Calculated properties

Within r²SCAN, SmNi₂P₂ (space group I4/mmm) is found to have a crystal density of 7.61 g cm⁻³, a signed distance to the hull of all other phases (positive above) of -15 meV atom⁻¹ and a DOS at the Fermi level of 0.32 per eV per atom. Mg2CdSb6 (space group I4122) was studied in r2SCAN+rVV10, where its crystal density equals 5.32 g cm⁻³, its signed distance to the hull of all other phases (positive above) equals 29 meV atom⁻¹ and its energy of cohesion equals 2.57 eV atom⁻¹. Mn$_2$FeSi$_6$ (space group P4/mmm) was studied in r²SCAN, where its crystal density equals 4.89 g cm⁻³, its signed distance to the hull of all other phases (positive above) equals 57 meV atom⁻¹, its energy of cohesion equals 4.54 eV atom⁻¹ and its DOS at the Fermi level equals 0.37 per eV per atom. Within r²SCAN, Hf$_3$CoIr$_2$Bi$_3$ (space group Imm2) is found to have a crystal density of 13.97 g cm⁻³ and an energy of cohesion of 5.55 eV atom⁻¹.